First-principles data

* trigonal Ca6Au2N3Cl in P-3m1: r2SCAN average net Bader charge per Ca atom 1.42 e, average net Bader charge per Au atom -0.85 e, average net Bader charge per N atom -1.99 e, average net Bader charge per Cl atom -0.87 e
* CrNiGe in P-62m: r2SCAN average net Bader charge per Cr atom 0.86 e, average net Bader charge per Ni atom -0.32 e, average net Bader charge per Ge atom -0.54 e
* monoclinic magnesium scandium sulfide (Mg5ScS6) in C2/m: r2SCAN average net Bader charge per Mg atom 1.71 e, average net Bader charge per Sc atom 1.57 e, average net Bader charge per S atom -1.69 e
* MnN2S2 in P-1: r2SCAN+rVV10 average net Bader charge per Mn atom 1.34 e, average net Bader charge per N atom -0.01 e, average net Bader charge per S atom -0.66 e
* orthorhombic Y-Ga compound Y2Ga in Pmmn: r2SCAN average net Bader charge per Y atom 1.17 e, average net Bader charge per Ga atom -2.34 e
* (Br5)(AsF6) in C2/c: r2SCAN+rVV10 average net Bader charge per As atom 3.26 e, average net Bader charge per Br atom 0.19 e, average net Bader charge per F atom -0.70 e
* orthorhombic Ba-Sr-Ag-Al compound BaSrAg5Al5 in Amm2: r2SCAN average net Bader charge per Ba atom 1.24 e, average net Bader charge per Sr atom 1.40 e, average net Bader charge per Ag atom -1.28 e, average net Bader charge per Al atom 0.75 e
* tetragonal La-Pt compound La7Pt16 in I-42m: r2SCAN average net Bader charge per La atom 1.62 e, average net Bader charge per Pt atom -0.71 e
* monoclinic rubidium iron chromium fluoride (RbFeCrF6) in C2: r2SCAN+U average net Bader charge per Rb atom 0.94 e, average net Bader charge per Fe atom 1.60 e, average net Bader charge per Cr atom 2.05 e, average net Bader charge per F atom -0.76 e
* orthorhombic Y-Sc-Au compound Y2ScAu in Imm2: r2SCAN average net Bader charge per Au atom -2.50 e
* orthorhombic V-Cu-Ga-Al compound VCuGaAl in Pmmm: r2SCAN average net Bader charge per V atom 0.56 e, average net Bader charge per Cu atom -0.84 e, average net Bader charge per Ga atom -0.70 e, average net Bader charge per Al atom 0.98 e
* orthorhombic Cu2OSe in Cmcm: r2SCAN average net Bader charge per Cu atom 0.80 e, average net Bader charge per O atom -1.10 e, average net Bader charge per Se atom -0.49 e
* tetragonal Hf-Rh-Pd compound Hf8RhPd3 in P4/mmm: r2SCAN average net Bader charge per Rh atom -1.65 e, average net Bader charge per Pd atom -1.50 e
* monoclinic potassium thallium plutonium bromide (K2TlPuBr6) in P21/c: r2SCAN+U average net Bader charge per K atom 0.87 e, average net Bader charge per Tl atom 0.70 e, average net Bader charge per Pu atom 1.95 e, average net Bader charge per Br atom -0.73 e
* triclinic Cd2P2O7·2H2O in P-1: r2SCAN average net Bader charge per Cd atom 1.46 e, average net Bader charge per H atom 0.63 e, average net Bader charge per P atom 3.86 e, average net Bader charge per O atom -1.46 e
* tetragonal tantalum niobium antimonide (TaNb2Sb) in P42/mmc: r2SCAN average net Bader charge per Ta atom 0.28 e, average net Bader charge per Nb atom 0.42 e, average net Bader charge per Sb atom -1.11 e